LiCd2BrCl4 (R3m) by r2SCAN+D4 -> net spin moment 0.00 μB/atom
Rb2CdGeO4 (I-4) by r2SCAN -> net spin moment 0.00 μB/atom